Computed values

| Crystal | Symmetry | Case | Functional | Remark | Result |
|---|---|---|---|---|---|
| low-density non-crystalline InGaZnO4 (mass density 5.53 g/cm³) | - | Zn atom (bonded to 3 O; to 4 O without the defect; 3.30 Å from the defect) at interstitial H (charge -1; as H on metal; nearest metals Ga at 1.7 Å, Zn at 1.8 Å, Zn at 2.1 Å, Zn at 3.3 Å and Ga at 3.7 Å) | r2SCAN | not checked against measurements; a learned potential made the glass; usually not the lowest form at this charge; includes a lasting rearrangement of the glass; without the cell's charged background, about 0.2 eV higher per unit of positive charge; with the core hole its sign may differ | initial-state Zn 1s core-level binding energy shift relative to the Zn average in the defect-free film 0.74 eV; initial-state ΔBE(Zn 1s) vs. the same atom without the defect 0.76 eV |
| orthorhombic Rh2Si | Pnma | r2SCAN-optimized geometry with lattice parameters b < a < c | HSE06 | - | average Fermi velocity 3.56 ×10⁵ m/s |
| non-crystalline HfO2 with 6.7 surface OH groups per square nanometer | - | reaction O-[C3H9Si]* + HfCpCl3 → O-Hf(C5H5)Cl2* + [C3H9Si]Cl (HfCpCl3 = trichloro(cyclopentadienyl)hafnium) at a full inhibitor layer of (dimethylamino)trimethylsilane (bound by SiMe3(NMe2) + H* → SiC3H9* + C2H7N; 2.5 per nm²), 1.19 nm² supercell | HSE06-D3(BJ)//r2SCAN+rVV10 | not checked against measurements; one patch of a glass that a learned potential made | reaction energy from the separated reactants to the separated products 0.33 eV |
| a-In–Ga–Zn–O with cation ratio In:Ga:Zn = 1:2:1 | - | Zn atom (bonded to 4 O at 1.90 to 2.18 Å), pristine, quenched model 1 | LAK on r2SCAN geometries | such values missed their lab check; a learned potential made the glass; the sign means little, as η is near 1 | C_Q (e²qQ/h) of ⁶⁷Zn 29.5 MHz |